DFT results

single Zr adatom at a close-packed step on vicinal Pt(100) by transition-state theory on PBEsol with r²SCAN+rVV10's prefactor (remark: the same calculation in r2SCAN+rVV10 missed its lab check on barriers; the adatom is metastable, as it's lower once it enters or rearranges the surface) => rate constant k(25 °C) per path for terrace hops 4.3e-12 s⁻¹, rate constant k(100 °C) per path for terrace hops 2.7e-07 s⁻¹, rate constant k(250 °C) per path for terrace hops 0.077 s⁻¹, rate constant k(400 °C) per path for terrace hops 83 s⁻¹
isolated Ir adatom on Pd(111) at an A step (square microfacet) by transition-state theory on r²SCAN+rVV10 with PBEsol's prefactor (remark: this method missed its lab check on barriers; the adatom is metastable, as it's lower once it enters or rearranges the surface; functionals disagree on its spin; the slab's magnetism may be an artefact; only a scale, as the barrier is under 3 kT) => rate constant k(100 °C) per path for terrace hops 1.7e+11 s⁻¹, rate constant k(250 °C) per path for terrace hops 3.5e+11 s⁻¹, rate constant k(400 °C) per path for terrace hops 5.3e+11 s⁻¹
isolated Ag adatom on Rh(111) at an A step (square microfacet) by transition-state theory on RPBE with PBEsol's prefactor (remark: the same calculation in r2SCAN+rVV10 missed its lab check on barriers; only a scale, as the barrier is under 3 kT) => rate constant k(25 °C) per path for terrace hops 1e+11 s⁻¹, rate constant k(100 °C) per path for terrace hops 1.7e+11 s⁻¹, rate constant k(250 °C) per path for terrace hops 3e+11 s⁻¹, rate constant k(400 °C) per path for terrace hops 4.2e+11 s⁻¹